First-principles data

1. beta-Si3N4, tantalum interstitial defect, N↑ − N↓ equivalent to 1 μB at q = 0 and 0 μB at q = -1, higher-lying local minimum at q = -1: r²SCAN (remark: one charge is never the lowest (negative U); such energies were too low in their lab check) vertical photoionization energy (electron release from charge -1) 0.95 eV, vertical emission energy if radiative (hole capture at charge -1) 4.04 eV, vertical photoionization energy (hole release from charge 0) 4.95 eV
2. O2* dissociation to 2 O* on Ru(10-15) + 1.2 dmpd/nm², 1.69 nm² cell, dmpd: 2,4-dimethylpentadienyl: rev-vdW-DF2 O-O distance in the transition state (breaking bond) 1.55 Å, magnitude of the transition state's imaginary frequency (rigid slab) 424 cm-1, net Bader charge on the adsorbate in the transition state -0.93 e, zero-point correction to the forward barrier -0.03 eV
3. solid Al2(C9H14N2)2(Me)2 (C9H14N2 has SMILES CC(C)(C)[N-]Cc1ccc[n-]1), molecular crystal, space group P21/c, Z = 4 in the primitive cell: rev-vdW-DF2 mean Al-N bond length 1.940 Å, mean Al-C bond length 1.964 Å, shortest intermolecular C-H contact 2.63 Å, shortest intermolecular H-H contact 2.19 Å, shortest intermolecular N-H contact 2.73 Å
4. gaseous Mo(CO)(PMe3), name: carbonyl(trimethylphosphine)molybdenum: binary-encounter-Bethe (BEB) theory on G0W0 levels//ωB97X-D3(BJ) (remark: not checked against measurements) total electron-impact ionization cross section at 50 eV 25.8 Å², total electron-impact ionization cross section at 70 eV 26.5 Å², total electron-impact ionization cross section at 100 eV 25.2 Å², total electron-impact ionization cross section at 200 eV 19.5 Å², total electron-impact ionization cross section at 500 eV 11.3 Å², total electron-impact ionization cross section at 1000 eV 6.78 Å²
5. an antiparallel bilayer of CdI2-type CaCl2 in AbC AcB stacking, sites lettered from the bottom, anions in capitals: LDA (remark: not checked against measurements) interlayer spacing between the facing atomic planes 2.767 Å, electrostatic potential step (vacuum above minus below) -88.5 mV, interlayer shear mode of rigid layers 24.1 cm-1, interlayer breathing mode of rigid layers 42.4 cm-1, mean electrostatic potential at the upper layer's atoms minus the lower's -83.9 mV
6. clean Mo(110), band of the symmetric N-C stretch of CH3 bonded to N (one mode per cell) at the reacting site before the step NMe2* + H* → HNMe2 (earlier: HNMe2 dissociates at a bond to H), 1.1 nm² per periodic cell: PBEsol mean length of the stretching bonds 1.463 Å
7. a single O adatom on bare RuAl(110): RPBE (remark: the same calculation in r2SCAN+rVV10 missed its lab check on barriers) hopping diffusion barrier in the easiest direction 0.614 eV
8. NiCl adsorbed on Al-terminated NiAl(100): rev-vdW-DF2 (remark: this method missed its lab check) formation energy (against Ni(s), HCl(g) and H2(g)) -2.22 eV